Calculated properties

formula  case  method  remark  projectile depth position (t = 60.7 fs) [angstrom]  projectile depth position (t = 100.8 fs) [angstrom]  projectile depth position (t = 181.4 fs) [angstrom]  projectile depth position (t = 262.3 fs) [angstrom]  projectile depth position (t = 302.6 fs) [angstrom]  projectile depth position (t = 384 fs) [angstrom]
Si(100)-(2×1), with one H on each dimer atom, after adding 5.1 HF per nm²  one impact of a neutral 25 eV Ar atom, incident along the normal, aimed at a point 0.1 Å from the highest Si atom, on a line that passes 1.17 Å from H 1.0 Å above the top and 1.29 Å from H 0.5 Å above the top, slab at 0 K, depths below the host's highest atom, negative above it  r²SCAN molecular dynamics  one trajectory, not a mean  -0.79  -0.61  -0.36  -0.71  -1.10  -2.08